Computed values

1. GeO6Sr2V in I4/mmm, ion: H, by: interstitial, directions: 3: r2SCAN+U (on a learned potential's structures, which DFT didn't relax again where its forces were small, with any size correction from that potential's own relaxations) Em (H_i, 3D) 0.48 eV
2. double perovskite Ba2MgO6U, ion: H, by: interstitial, directions: 3: r2SCAN (on a learned potential's structures, which DFT didn't relax again where its forces were small, with any size correction from that potential's own relaxations) Em (H_i, 3D) 1.05 eV
3. rhombohedral perovskite AlO3Pr, ion: H, by: interstitial, directions: 3: r2SCAN (on a learned potential's structures, which DFT didn't relax again where its forces were small, with any size correction from that potential's own relaxations) (remark: here with no correction for the supercell's size) Em (H_i, 3D) 0.34 eV
4. pyrochlore Gd2Hf2O7, ion: H, by: interstitial, directions: 3: r2SCAN (on a learned potential's structures, which DFT didn't relax again where its forces were small, with any size correction from that potential's own relaxations) Em (H_i, 3D) 0.33 eV
5. pyrochlore Gd2O7Ti2, ion: H, by: interstitial, directions: 3: r2SCAN (on a learned potential's structures, which DFT didn't relax again where its forces were small, with any size correction from that potential's own relaxations) Em (H_i, 3D) 0.44 eV
6. La2MgO6Si in R-3, ion: H, by: interstitial, directions: 3: r2SCAN (on a learned potential's structures, which DFT didn't relax again where its forces were small, with any size correction from that potential's own relaxations) Em (H_i, 3D) 0.41 eV
7. cubic O3SrTi, ion: H, by: interstitial, directions: 3: r2SCAN (on a learned potential's structures, which DFT didn't relax again where its forces were small, with any size correction from that potential's own relaxations) Em (H_i, 3D) 0.32 eV
8. CaFeO4 in I41/a, ion: H, by: interstitial, directions: 3: r2SCAN+U (on a learned potential's structures, which DFT didn't relax again where its forces were small, with any size correction from that potential's own relaxations) Em (H_i, 3D) 0.6 eV
9. cubic double perovskite Ba2MgO6W, ion: H, by: interstitial, directions: 3: r2SCAN (on a learned potential's structures, which DFT didn't relax again where its forces were small, with any size correction from that potential's own relaxations) Em (H_i, 3D) 0.78 eV